Simulation summary

At the MN15-L level, Ag3V in P6_3/mmc shows a density of states within about 0.2 eV of the Fermi level of 0.625 states/eV per atom and a largest spin moment on one atom of 2.921 μB. According to EAM (force field), PtCu15 in P-6m2 has a bulk modulus of 121 GPa.